{"formula": "tetragonal SiS2", "sg": "I-42d", "case": "(110) surface, 11.7 Å film", "xc": "GGA-PBE", "theoretical band-gap energy [eV]": 2.4}
{"formula": "CaMg2CdN2I2", "sg": "Cmm2", "xc": "HSE06@PBE", "theoretical band-gap energy [eV]": 1.9}
{"formula": "rhombohedral calcium carbodiimide (11-20)", "sg": "#166", "case": "film thickness 5.6 Å", "xc": "LDA", "theoretical band-gap energy [eV]": 2.7}
{"formula": "orthorhombic HfTiGe2Si2 (110)", "sg": "#22", "case": "film thickness 4.3 Å", "xc": "LDA", "theoretical band-gap energy [eV]": 0.0}
{"formula": "monoclinic CsAg3S2 (100)", "sg": "#12", "case": "film thickness 21.9 Å", "xc": "GGA-PBEsol", "theoretical band-gap energy [eV]": 0.4}
{"formula": "orthorhombic In2Ga3Sb5", "sg": "#44", "measured": "Ga0.6In0.4Sb (alloy, F-43m): band gap = 0.4 eV (polycrystal, 300 K, electrical and optical)", "xc": "WC", "theoretical band-gap energy [eV]": 0.0}
{"formula": "PtNiZn2", "case": "(110) film, about 9 Å thick ({101} on the underlying tetragonal axes), with Pd for the outermost Ni", "xc": "LDA", "theoretical band-gap energy [eV]": 0.0}
{"formula": "monoclinic Zn6Te2SSe3", "sg": "#5", "xc": "PBE0@PBE", "theoretical band-gap energy [eV]": 2.9}
{"formula": "orthorhombic Zr2SiGe", "sg": "#31", "xc": "GGA-PBEsol", "theoretical band-gap energy [eV]": 0.0}
{"formula": "LiAlSi2O6", "sg": "C2/c", "xc": "GGA-PBEsol", "theoretical band-gap energy [eV]": 5.4}
{"formula": "BiSbTe3", "sg": "R3m", "case": "sheet, 3 layers", "xc": "HSE06@PBE", "theoretical band-gap energy [eV]": 0.6}
{"formula": "chalcopyrite CuGaSe2", "sg": "I-42d", "case": "(110) surface, 10.0 Å film", "measured": "bulk CuGaSe2 (chalcopyrite, I-42d): band gap = 1.72 eV", "xc": "HSEsol", "theoretical band-gap energy [eV]": 1.9}